Computed values

At the PBEsol level, Cu2InAlS2Se2 (C2, No. 5) (remark: without LO-TO splitting) shows a highest Γ-point phonon frequency of 405 cm-1.